Relaxed structures from a DFT study of B substituting for Si at the coincidence interface of Si-terminated CoSi2(111) with bcc Ta(110)

They can include metastable forms and reference structures, such as a clean host or a free molecule. Learned potentials proposed many of the starting structures, and made any amorphous part.

A periodic cell (BCo40Si79Ta64), relaxed in r2SCAN with the first 46 atoms held:
184
Lattice="-7.5171 6.51 0 -11.2757 -6.51 0 -0.9638 0.3663 21.6601" pbc="T T T"
Co -14.222 -3.535 0.444
Co -8.584 -0.28 0.444
Si -12.315 -4.67 0.644
Si -6.677 -1.415 0.644
Si -8.768 -4.629 0.677
Si -3.13 -1.374 0.677
Si -12.531 1.862 0.696
Si -6.893 5.117 0.696
Si -10.67 -1.389 0.8
Si -14.338 -1.29 0.833
Si -5.032 1.866 0.8
Si -8.7 1.965 0.833
Ta -9.664 -2.753 18.799
Ta -4.026 0.502 18.799
Ta -12.078 1.443 18.819
Ta -6.44 4.698 18.819
Ta -12.563 -4.245 18.931
Ta -6.924 -0.99 18.931
Ta -17.401 0.978 18.903
Ta -14.606 2.638 18.903
Ta -11.763 4.233 18.903
Ta -8.968 5.893 18.903
Ta -15.198 -3.142 18.991
Ta -12.2 -1.425 18.959
Ta -14.822 -0.315 18.952
Ta -9.559 0.113 18.991
Ta -6.562 1.83 18.959
Ta -9.183 2.94 18.952
Si -11.538 -5.493 20.914
Si -13.61 -2.161 20.919
Si -5.9 -2.238 20.914
Si -7.972 1.094 20.919
Si -15.421 1.192 20.938
Si -9.783 4.447 20.938
Si -9.727 -1.806 21.067
Si -11.273 0.977 21.098
Si -4.089 1.449 21.067
Si -5.635 4.232 21.098
Co -11.519 -3.186 21.329
Co -5.881 0.069 21.329
Co -7.893 -3.146 21.434
Co -13.409 0.112 21.387
Co -2.255 0.109 21.434
Co -7.771 3.367 21.387
Co -17.198 -0.037 21.517
Co -11.56 3.218 21.517
Si -10.666 -3.505 2.19
Si -6.935 -3.504 2.171
Si -16.312 -0.279 2.227
Si -1.302 -0.258 2.18
Si -12.565 -0.234 2.235
Si -5.018 -0.248 2.188
Si -10.68 2.991 2.229
Si -6.922 3.008 2.24
Si -14.565 -3.459 2.578
Si -8.935 -0.199 2.574
Co -8.815 -4.597 2.939
Co -12.604 -4.546 2.895
Co -6.96 -1.279 2.867
Co -3.181 -1.333 2.968
Co -12.592 1.933 2.968
Co -6.953 5.169 2.96
Co -10.777 -1.366 3.07
Co -14.442 -1.283 3.12
Co -5.118 1.884 3.075
Co -8.816 1.978 3.109
Si -10.711 -5.681 3.704
Si -5.081 -2.405 3.748
Si -8.809 -2.435 3.751
Si -3.189 0.809 3.827
Si -14.451 0.876 3.82
Si -8.826 4.133 3.837
Si -12.599 -2.417 3.915
Si -6.956 0.846 3.889
Si -10.751 0.877 3.861
Si -5.107 4.115 3.861
Si -8.786 -4.619 5.244
Si -6.932 -1.314 5.227
Si -12.603 -4.616 5.255
Si -3.2 -1.347 5.306
Si -12.603 1.923 5.301
Si -6.953 5.135 5.29
Si -14.459 -1.339 5.413
Si -10.734 -1.302 5.358
Si -8.817 1.932 5.4
Si -5.075 1.903 5.377
Co -10.713 -5.72 5.979
Co -8.776 -2.379 6.021
Co -5.119 -2.429 6.051
Co -14.459 0.844 6.146
Co -6.934 0.796 6.194
Co -3.167 0.838 6.153
Co -10.726 0.862 6.172
Co -8.822 4.102 6.161
Co -5.08 4.085 6.168
Co -12.582 -2.478 6.26
Si -10.605 -3.551 6.533
Si -7.003 -3.506 6.873
Si -5.032 -0.289 6.914
Si -16.369 -0.226 6.881
Si -12.6 -0.238 6.936
Si -8.854 -0.231 6.903
Si -1.289 -0.248 6.861
Si -10.742 3.049 6.885
Si -6.951 2.988 6.93
Si -14.519 -3.528 6.972
Si -10.787 -5.679 8.258
Si -5.24 -2.506 8.281
Si -8.862 -2.346 8.286
Si -6.994 0.794 8.412
Si -3.123 0.789 8.428
Si -14.512 0.91 8.411
Si -10.747 0.895 8.435
Si -8.819 4.136 8.415
Si -5.107 4.114 8.428
Si -12.862 -2.316 8.483
Co -10.952 -3.423 8.66
Co -16.433 -0.075 9.25
Co -4.734 -0.602 9.338
Co -12.595 -0.212 9.329
Co -6.911 2.899 9.342
Co -10.836 3.307 9.281
Co -14.613 -3.487 9.443
Co -7.106 -3.479 9.372
B -2.918 -1.25 9.357
Co -1.28 -0.265 9.403
Co -8.88 -0.183 9.355
Si -9.243 -4.335 9.672
Si -10.725 -1.518 9.687
Si -12.495 -4.483 9.835
Si -5.061 1.554 9.81
Si -12.576 1.958 9.836
Si -8.993 2.101 9.812
Si -6.858 -1.203 9.915
Si -14.595 -1.149 9.855
Si -6.845 5.111 9.868
Ta -10.475 5.058 11.694
Ta -10.978 -3.438 11.768
Ta -8.359 -1.865 11.829
Ta -18.86 0.252 11.765
Ta -2.76 1.374 11.757
Ta -13.246 3.534 11.772
Ta -13.615 -2.347 11.868
Ta -16.259 -1.018 11.886
Ta -10.889 -0.547 11.948
Ta -5.444 -0.138 11.934
Ta -13.451 0.559 11.858
Ta -8.02 0.962 11.856
Ta -10.678 2.261 11.861
Ta -7.898 3.852 11.854
Ta -15.969 1.776 11.96
Ta -5.309 2.756 11.964
Ta -9.006 5.892 14.149
Ta -12.509 -4.299 14.164
Ta -15.085 -3.066 14.248
Ta -9.694 -2.667 14.21
Ta -12.282 -1.448 14.23
Ta -6.898 -1.032 14.232
Ta -14.86 -0.228 14.249
Ta -9.456 0.199 14.248
Ta -4.051 0.617 14.221
Ta -17.456 0.99 14.201
Ta -12.048 1.409 14.226
Ta -6.667 1.818 14.243
Ta -14.607 2.646 14.235
Ta -9.246 3.048 14.219
Ta -11.817 4.274 14.165
Ta -6.429 4.663 14.222
Ta -11.124 -3.497 16.52
Ta -8.273 -1.857 16.546
Ta -5.481 -0.23 16.53
Ta -18.854 0.176 16.508
Ta -13.459 0.572 16.543
Ta -2.632 1.404 16.527
Ta -16.032 1.807 16.536
Ta -10.626 2.227 16.547
Ta -13.201 3.444 16.528
Ta -7.828 3.827 16.534
Ta -10.391 5.074 16.51
Ta -13.688 -2.268 16.582
Ta -16.266 -1.035 16.558
Ta -10.869 -0.641 16.559
Ta -8.054 0.986 16.594
Ta -5.235 2.622 16.568

A periodic cell (BCo40Si79Ta64), relaxed in r2SCAN with the first 46 atoms held:
184
Lattice="-7.5171 6.51 0 -11.2757 -6.51 0 -0.9638 0.3663 21.6601" pbc="T T T"
Co -14.222 -3.535 0.444
Co -8.584 -0.28 0.444
Si -12.315 -4.67 0.644
Si -6.677 -1.415 0.644
Si -8.768 -4.629 0.677
Si -3.13 -1.374 0.677
Si -12.531 1.862 0.696
Si -6.893 5.117 0.696
Si -10.67 -1.389 0.8
Si -14.338 -1.29 0.833
Si -5.032 1.866 0.8
Si -8.7 1.965 0.833
Ta -9.664 -2.753 18.799
Ta -4.026 0.502 18.799
Ta -12.078 1.443 18.819
Ta -6.44 4.698 18.819
Ta -12.563 -4.245 18.931
Ta -6.924 -0.99 18.931
Ta -17.401 0.978 18.903
Ta -14.606 2.638 18.903
Ta -11.763 4.233 18.903
Ta -8.968 5.893 18.903
Ta -15.198 -3.142 18.991
Ta -12.2 -1.425 18.959
Ta -14.822 -0.315 18.952
Ta -9.559 0.113 18.991
Ta -6.562 1.83 18.959
Ta -9.183 2.94 18.952
Si -11.538 -5.493 20.914
Si -13.61 -2.161 20.919
Si -5.9 -2.238 20.914
Si -7.972 1.094 20.919
Si -15.421 1.192 20.938
Si -9.783 4.447 20.938
Si -9.727 -1.806 21.067
Si -11.273 0.977 21.098
Si -4.089 1.449 21.067
Si -5.635 4.232 21.098
Co -11.519 -3.186 21.329
Co -5.881 0.069 21.329
Co -7.893 -3.146 21.434
Co -13.409 0.112 21.387
Co -2.255 0.109 21.434
Co -7.771 3.367 21.387
Co -17.198 -0.037 21.517
Co -11.56 3.218 21.517
Si -10.677 -3.478 2.194
Si -6.951 -3.481 2.173
Si -16.325 -0.247 2.223
Si -12.574 -0.192 2.241
Si -5.036 -0.22 2.186
Si -1.317 -0.227 2.177
Si -10.701 3.027 2.223
Si -6.938 3.042 2.237
Si -14.571 -3.405 2.574
Si -8.951 -0.156 2.569
Co -8.834 -4.57 2.949
Co -12.618 -4.512 2.888
Co -6.977 -1.254 2.858
Co -3.201 -1.294 2.963
Co -12.607 1.988 2.991
Co -6.971 5.21 2.96
Co -10.787 -1.326 3.07
Co -14.449 -1.23 3.117
Co -5.127 1.928 3.064
Co -8.839 2.023 3.095
Si -10.734 -5.642 3.728
Si -8.821 -2.4 3.747
Si -5.095 -2.346 3.788
Si -14.463 0.926 3.839
Si -6.976 0.886 3.836
Si -3.205 0.856 3.812
Si -8.85 4.181 3.821
Si -5.121 4.169 3.836
Si -12.612 -2.371 3.908
Si -10.77 0.925 3.866
Si -6.955 -1.245 5.219
Si -12.631 -4.555 5.253
Si -8.815 -4.565 5.26
Si -3.216 -1.255 5.299
Si -12.624 2.039 5.332
Si -6.987 5.211 5.29
Si -14.466 -1.244 5.403
Si -10.761 -1.236 5.357
Si -8.88 2.013 5.371
Si -5.117 1.989 5.354
Co -10.764 -5.656 6.025
Co -8.79 -2.32 6.015
Co -5.116 -2.275 6.139
Co -7.019 0.879 6.114
Co -3.206 0.922 6.135
Co -8.869 4.175 6.134
Co -5.088 4.181 6.124
Co -12.603 -2.412 6.247
Co -14.474 0.932 6.166
Co -10.764 0.939 6.178
Si -10.622 -3.47 6.537
Si -6.977 3.088 6.842
Si -14.544 -3.425 6.935
Si -6.993 -3.414 6.888
Si -12.624 -0.179 6.944
Si -8.905 -0.182 6.879
Si -1.373 -0.201 6.914
Si -16.39 -0.145 6.89
Si -10.75 3.116 6.923
Si -5.106 -0.068 6.955
Si -10.858 -5.684 8.314
Si -8.894 -2.294 8.273
Si -7.144 0.931 8.313
Si -5.174 -2.381 8.352
Si -14.53 1.01 8.437
Si -10.766 0.953 8.444
Si -3.179 1.023 8.4
Si -8.823 4.156 8.391
Si -5.103 4.226 8.39
Si -12.895 -2.295 8.484
Co -10.977 -3.439 8.67
Co -6.878 3.041 9.172
Co -7.032 -3.323 9.345
Co -12.611 -0.176 9.321
Co -8.951 -0.182 9.334
Co -16.453 0.001 9.264
Co -14.698 -3.426 9.447
Co -1.474 -0.28 9.396
Co -5.202 0.795 9.433
Co -10.788 3.342 9.355
Si -9.189 -4.264 9.645
Si -10.772 -1.528 9.684
Si -12.549 -4.459 9.841
Si -14.6 -1.082 9.848
Si -3.765 -0.882 9.825
Si -12.582 1.992 9.837
Si -6.934 5.192 9.794
Si -6.807 -1.002 9.899
Si -8.891 2.076 9.87
B -6.749 1.596 10.52
Ta -2.712 1.223 11.732
Ta -10.957 -3.504 11.754
Ta -13.578 -2.409 11.804
Ta -8.324 -1.981 11.769
Ta -16.26 -1.142 11.829
Ta -18.852 0.165 11.789
Ta -5.158 2.583 11.768
Ta -13.202 3.489 11.823
Ta -7.739 3.665 11.796
Ta -5.428 -0.189 11.929
Ta -13.435 0.516 11.867
Ta -15.951 1.687 11.918
Ta -10.663 2.17 11.872
Ta -10.893 -0.632 11.969
Ta -8.146 0.776 12.023
Ta -10.274 4.889 11.971
Ta -12.486 -4.358 14.151
Ta -15.064 -3.144 14.177
Ta -9.677 -2.731 14.197
Ta -12.285 -1.524 14.222
Ta -6.871 -1.108 14.241
Ta -14.857 -0.304 14.218
Ta -4.012 0.534 14.213
Ta -17.436 0.918 14.178
Ta -12.044 1.34 14.247
Ta -14.602 2.573 14.218
Ta -9.201 2.977 14.244
Ta -11.787 4.197 14.231
Ta -6.374 4.577 14.18
Ta -8.938 5.831 14.207
Ta -9.463 0.121 14.309
Ta -6.596 1.755 14.261
Ta -11.11 -3.531 16.511
Ta -8.267 -1.894 16.548
Ta -16.247 -1.072 16.539
Ta -5.464 -0.261 16.534
Ta -18.832 0.15 16.516
Ta -13.463 0.533 16.543
Ta -2.615 1.373 16.53
Ta -16.026 1.769 16.527
Ta -13.199 3.408 16.53
Ta -7.794 3.787 16.535
Ta -10.364 5.032 16.535
Ta -13.679 -2.306 16.566
Ta -10.879 -0.685 16.57
Ta -8.039 0.961 16.602
Ta -10.616 2.184 16.566
Ta -5.205 2.589 16.554

A periodic cell (BCo40Si79Ta64), relaxed in r2SCAN with the first 46 atoms held:
184
Lattice="-7.5171 6.51 0 -11.2757 -6.51 0 -0.9638 0.3663 21.6601" pbc="T T T"
Co -14.222 -3.535 0.444
Co -8.584 -0.28 0.444
Si -12.315 -4.67 0.644
Si -6.677 -1.415 0.644
Si -8.768 -4.629 0.677
Si -3.13 -1.374 0.677
Si -12.531 1.862 0.696
Si -6.893 5.117 0.696
Si -10.67 -1.389 0.8
Si -14.338 -1.29 0.833
Si -5.032 1.866 0.8
Si -8.7 1.965 0.833
Ta -9.664 -2.753 18.799
Ta -4.026 0.502 18.799
Ta -12.078 1.443 18.819
Ta -6.44 4.698 18.819
Ta -12.563 -4.245 18.931
Ta -6.924 -0.99 18.931
Ta -17.401 0.978 18.903
Ta -14.606 2.638 18.903
Ta -11.763 4.233 18.903
Ta -8.968 5.893 18.903
Ta -15.198 -3.142 18.991
Ta -12.2 -1.425 18.959
Ta -14.822 -0.315 18.952
Ta -9.559 0.113 18.991
Ta -6.562 1.83 18.959
Ta -9.183 2.94 18.952
Si -11.538 -5.493 20.914
Si -13.61 -2.161 20.919
Si -5.9 -2.238 20.914
Si -7.972 1.094 20.919
Si -15.421 1.192 20.938
Si -9.783 4.447 20.938
Si -9.727 -1.806 21.067
Si -11.273 0.977 21.098
Si -4.089 1.449 21.067
Si -5.635 4.232 21.098
Co -11.519 -3.186 21.329
Co -5.881 0.069 21.329
Co -7.893 -3.146 21.434
Co -13.409 0.112 21.387
Co -2.255 0.109 21.434
Co -7.771 3.367 21.387
Co -17.198 -0.037 21.517
Co -11.56 3.218 21.517
Si -10.67 -3.49 2.186
Si -6.947 -3.496 2.174
Si -16.328 -0.262 2.228
Si -12.577 -0.232 2.237
Si -5.027 -0.24 2.186
Si -1.309 -0.243 2.172
Si -10.683 2.989 2.229
Si -6.936 3.023 2.234
Si -14.594 -3.442 2.573
Si -8.947 -0.186 2.574
Co -12.615 -4.517 2.867
Co -6.969 -1.264 2.879
Co -8.829 -4.577 2.952
Co -3.184 -1.33 2.954
Co -12.605 1.931 2.963
Co -6.969 5.185 2.967
Co -10.783 -1.352 3.075
Co -14.467 -1.27 3.125
Co -5.15 1.895 3.078
Co -8.818 1.983 3.131
Si -10.732 -5.661 3.713
Si -5.085 -2.41 3.72
Si -8.825 -2.419 3.772
Si -3.186 0.831 3.767
Si -14.472 0.889 3.826
Si -8.829 4.138 3.842
Si -12.617 -2.391 3.904
Si -10.763 0.888 3.868
Si -6.977 0.86 3.933
Si -5.13 4.139 3.871
Si -12.603 -4.569 5.218
Si -6.957 -1.321 5.23
Si -8.818 -4.59 5.264
Si -3.163 -1.346 5.268
Si -12.628 1.913 5.295
Si -6.993 5.166 5.304
Si -14.495 -1.303 5.416
Si -10.757 -1.278 5.364
Si -8.84 1.947 5.422
Si -5.117 1.963 5.366
Co -10.761 -5.694 6
Co -5.104 -2.444 6.012
Co -8.799 -2.34 6.062
Co -3.153 0.898 6.051
Co -14.494 0.873 6.157
Co -10.752 0.883 6.181
Co -8.845 4.113 6.186
Co -5.123 4.117 6.186
Co -12.608 -2.44 6.25
Co -6.962 0.802 6.308
Si -4.982 -0.272 6.548
Si -10.633 -3.522 6.554
Si -14.546 -3.472 6.939
Si -7.003 -3.47 6.887
Si -16.412 -0.193 6.889
Si -1.37 -0.241 6.912
Si -10.758 3.066 6.92
Si -12.628 -0.201 6.955
Si -8.924 -0.199 6.967
Si -6.998 3.036 6.983
Si -10.888 -5.672 8.288
Si -5.219 -2.419 8.296
Si -8.918 -2.296 8.333
Si -3.278 0.932 8.318
Si -14.572 0.95 8.42
Si -12.901 -2.286 8.474
Si -10.787 0.973 8.469
Si -7.343 0.997 8.542
Si -8.914 4.108 8.485
Si -5.194 4.158 8.463
Co -10.993 -3.427 8.685
Co -5.398 -0.156 8.66
Co -16.503 -0.053 9.247
Co -12.648 -0.182 9.338
Co -10.806 3.19 9.322
Co -14.663 -3.412 9.444
Co -7.134 -3.429 9.38
Co -1.514 -0.223 9.395
Co -7.064 3.035 9.417
Co -9.075 -0.084 9.506
Si -9.261 -4.32 9.673
Si -10.826 -1.528 9.709
Si -3.669 -1.058 9.678
Si -5.191 1.728 9.705
Si -12.651 1.987 9.828
Si -7 5.243 9.83
Si -12.575 -4.447 9.851
Si -6.96 -1.164 9.853
Si -14.644 -1.099 9.859
B -8.98 2.268 9.919
Ta -7.986 0.978 11.696
Ta -10.574 2.168 11.739
Ta -10.985 -3.451 11.781
Ta -13.628 -2.341 11.848
Ta -8.346 -1.903 11.816
Ta -5.358 -0.18 11.774
Ta -18.89 0.242 11.821
Ta -2.716 1.359 11.817
Ta -13.217 3.495 11.806
Ta -7.855 3.801 11.819
Ta -16.302 -1.041 11.874
Ta -13.447 0.538 11.869
Ta -10.361 5 11.946
Ta -10.878 -0.588 11.974
Ta -15.975 1.74 11.955
Ta -5.256 2.701 11.957
Ta -12.503 -4.303 14.188
Ta -15.078 -3.082 14.248
Ta -9.675 -2.672 14.203
Ta -12.275 -1.461 14.234
Ta -6.857 -1.045 14.167
Ta -14.855 -0.244 14.245
Ta -9.413 0.179 14.213
Ta -4.056 0.579 14.202
Ta -17.446 0.974 14.211
Ta -12.017 1.381 14.21
Ta -6.657 1.789 14.195
Ta -14.593 2.628 14.212
Ta -9.226 3.006 14.205
Ta -11.805 4.229 14.197
Ta -6.408 4.632 14.23
Ta -8.976 5.876 14.218
Ta -11.112 -3.497 16.521
Ta -8.257 -1.86 16.532
Ta -5.481 -0.24 16.519
Ta -18.841 0.172 16.526
Ta -13.448 0.559 16.542
Ta -2.63 1.394 16.537
Ta -16.019 1.805 16.531
Ta -10.614 2.204 16.545
Ta -13.194 3.425 16.522
Ta -7.821 3.812 16.536
Ta -10.39 5.055 16.528
Ta -13.683 -2.277 16.583
Ta -16.256 -1.048 16.557
Ta -10.857 -0.647 16.557
Ta -8.046 0.979 16.566
Ta -5.23 2.606 16.555

A periodic cell (BCo40Si79Ta64), relaxed in r2SCAN with the first 46 atoms held:
184
Lattice="-7.5171 6.51 0 -11.2757 -6.51 0 -0.9638 0.3663 21.6601" pbc="T T T"
Co -14.222 -3.535 0.444
Co -8.584 -0.28 0.444
Si -12.315 -4.67 0.644
Si -6.677 -1.415 0.644
Si -8.768 -4.629 0.677
Si -3.13 -1.374 0.677
Si -12.531 1.862 0.696
Si -6.893 5.117 0.696
Si -10.67 -1.389 0.8
Si -14.338 -1.29 0.833
Si -5.032 1.866 0.8
Si -8.7 1.965 0.833
Ta -9.664 -2.753 18.799
Ta -4.026 0.502 18.799
Ta -12.078 1.443 18.819
Ta -6.44 4.698 18.819
Ta -12.563 -4.245 18.931
Ta -6.924 -0.99 18.931
Ta -17.401 0.978 18.903
Ta -14.606 2.638 18.903
Ta -11.763 4.233 18.903
Ta -8.968 5.893 18.903
Ta -15.198 -3.142 18.991
Ta -12.2 -1.425 18.959
Ta -14.822 -0.315 18.952
Ta -9.559 0.113 18.991
Ta -6.562 1.83 18.959
Ta -9.183 2.94 18.952
Si -11.538 -5.493 20.914
Si -13.61 -2.161 20.919
Si -5.9 -2.238 20.914
Si -7.972 1.094 20.919
Si -15.421 1.192 20.938
Si -9.783 4.447 20.938
Si -9.727 -1.806 21.067
Si -11.273 0.977 21.098
Si -4.089 1.449 21.067
Si -5.635 4.232 21.098
Co -11.519 -3.186 21.329
Co -5.881 0.069 21.329
Co -7.893 -3.146 21.434
Co -13.409 0.112 21.387
Co -2.255 0.109 21.434
Co -7.771 3.367 21.387
Co -17.198 -0.037 21.517
Co -11.56 3.218 21.517
Si -10.673 -3.49 2.186
Si -6.953 -3.493 2.174
Si -16.329 -0.26 2.227
Si -12.581 -0.228 2.236
Si -5.032 -0.232 2.187
Si -1.311 -0.239 2.173
Si -10.692 2.995 2.228
Si -6.938 3.029 2.238
Si -14.59 -3.433 2.574
Si -8.954 -0.177 2.572
Co -12.614 -4.519 2.872
Co -6.978 -1.255 2.867
Co -8.834 -4.578 2.954
Co -3.192 -1.322 2.952
Co -12.615 1.935 2.966
Co -6.97 5.194 2.97
Co -10.788 -1.35 3.07
Co -14.469 -1.264 3.128
Co -5.146 1.908 3.081
Co -8.826 1.992 3.125
Si -10.733 -5.657 3.732
Si -5.096 -2.401 3.712
Si -8.827 -2.416 3.762
Si -3.19 0.837 3.774
Si -14.478 0.89 3.84
Si -8.835 4.148 3.833
Si -12.62 -2.389 3.903
Si -10.771 0.894 3.861
Si -6.979 0.872 3.913
Si -5.131 4.149 3.879
Si -12.608 -4.567 5.221
Si -6.966 -1.304 5.218
Si -8.824 -4.59 5.266
Si -3.177 -1.335 5.265
Si -12.641 1.916 5.304
Si -6.997 5.184 5.303
Si -14.502 -1.297 5.419
Si -10.76 -1.275 5.355
Si -8.854 1.962 5.414
Si -5.114 1.985 5.373
Co -10.766 -5.682 6.036
Co -5.122 -2.433 5.999
Co -8.797 -2.341 6.044
Co -3.155 0.906 6.067
Co -12.614 -2.443 6.245
Co -14.514 0.872 6.181
Co -10.758 0.882 6.169
Co -8.855 4.13 6.167
Co -5.129 4.147 6.201
Co -6.965 0.826 6.267
Si -10.629 -3.502 6.543
Si -4.994 -0.264 6.551
Si -7.01 -3.469 6.889
Si -16.431 -0.184 6.943
Si -12.641 -0.205 6.945
Si -8.912 -0.205 6.938
Si -1.367 -0.225 6.915
Si -10.771 3.076 6.902
Si -14.568 -3.458 6.956
Si -7 3.063 6.969
Si -5.248 -2.404 8.287
Si -8.92 -2.315 8.313
Si -3.256 0.939 8.339
Si -10.903 -5.73 8.353
Si -14.617 0.943 8.45
Si -10.823 0.929 8.438
Si -8.892 4.212 8.448
Si -12.908 -2.291 8.467
Si -7.268 0.998 8.488
Si -5.255 4.239 8.513
Co -11.003 -3.441 8.664
Co -5.365 -0.152 8.677
Co -12.664 -0.192 9.33
Co -10.869 3.218 9.261
Co -14.677 -3.403 9.442
Co -7.146 -3.448 9.388
Co -9.031 -0.151 9.439
Co -1.462 -0.248 9.439
Co -16.581 -0.084 9.365
Co -7.029 3.127 9.388
Si -9.279 -4.326 9.672
Si -10.83 -1.543 9.704
Si -3.64 -1.055 9.679
Si -5.196 1.747 9.698
Si -12.585 -4.436 9.849
Si -12.647 1.98 9.835
Si -6.94 -1.171 9.851
Si -14.645 -1.1 9.855
Si -9.021 2.153 9.857
B -6.883 5.159 9.94
Ta -18.807 0.188 11.674
Ta -10.974 -3.464 11.779
Ta -13.605 -2.362 11.83
Ta -8.346 -1.912 11.812
Ta -16.295 -1.09 11.836
Ta -5.353 -0.187 11.78
Ta -7.98 0.924 11.834
Ta -2.689 1.328 11.814
Ta -13.243 3.488 11.821
Ta -7.802 3.867 11.761
Ta -13.446 0.525 11.874
Ta -15.963 1.716 11.934
Ta -10.663 2.202 11.872
Ta -10.875 -0.586 11.969
Ta -5.243 2.659 11.973
Ta -10.345 4.994 11.95
Ta -12.489 -4.317 14.171
Ta -15.062 -3.095 14.24
Ta -9.678 -2.691 14.203
Ta -12.276 -1.477 14.226
Ta -6.859 -1.051 14.182
Ta -14.857 -0.257 14.24
Ta -9.425 0.172 14.238
Ta -4.036 0.571 14.201
Ta -17.443 0.956 14.175
Ta -12.031 1.375 14.238
Ta -6.641 1.786 14.224
Ta -14.605 2.613 14.222
Ta -9.213 3.018 14.22
Ta -11.8 4.225 14.211
Ta -6.397 4.626 14.21
Ta -8.948 5.879 14.191
Ta -11.112 -3.505 16.516
Ta -8.261 -1.866 16.535
Ta -5.47 -0.25 16.524
Ta -18.834 0.167 16.513
Ta -13.453 0.554 16.545
Ta -2.621 1.387 16.534
Ta -16.024 1.796 16.526
Ta -13.199 3.424 16.528
Ta -7.815 3.812 16.534
Ta -10.379 5.055 16.529
Ta -13.681 -2.281 16.584
Ta -16.252 -1.054 16.552
Ta -10.859 -0.654 16.56
Ta -8.042 0.975 16.577
Ta -10.613 2.207 16.555
Ta -5.221 2.6 16.558
